DFT results

With PBEsol, we obtain for Sb incorporated on the S sublattice (Sb_S) (next to 2 Sn and 1 Zr) in a sheet of S2SnTe2Zr (1 out of 12) a computed occupied-unoccupied gap of 0.000 eV.
With LDA, we obtain for Sc substituting for Ga in zinc-blende GaSb in F-43m (1 in 16) a computed occupied-unoccupied gap of 0.097 eV.
With HISS, we obtain for Hg incorporated on the B sublattice (Hg_B) in Mg3BN3 (magnesium boron nitride) in P4/mmm, no. 123 (1 out of 8) a computed occupied-unoccupied gap of 0.000 eV.
Calculations on a neutral missing Se atom (V_Se) (next to 2 Pt and 1 Te) in a sheet of PtSe4Te (simulation box of 36 atoms) with HSE06 yield a computed occupied-unoccupied gap of 0.525 eV.
With TM, we obtain for B20 RuGe in P213 a computed occupied-unoccupied gap of 0.166 eV.
With MS1, we obtain for ordered GaAs0.25Sb0.75 in P-4m2, no. 115 a computed occupied-unoccupied gap of 0.068 eV.
With HSE06, we obtain for TaAs2 (tantalum diarsenide) in C2/m, no. 12 a computed occupied-unoccupied gap of 0.000 eV.
Calculations on a neutral missing O atom (V_O) (site 1 of 5) in AgErO8W2 in C2/m, no. 12 (simulation box of 24 atoms) with r2SCAN0 yield a computed occupied-unoccupied gap of 2.982 eV, a net spin magnetisation per cell of 6 μ_B and a maximum local spin moment of 2.983 μ_B.